{"compound": "ordered Si₀.₅Sn₀.₂₅Ge₀.₂₅", "space_group": "P4/mmm, tetragonal", "method": "PBEsol", "remark": "doubtful", "mixing energy relative to SiSn and SiGe in the Fm3̄m structure [meV per atom]": 52.17}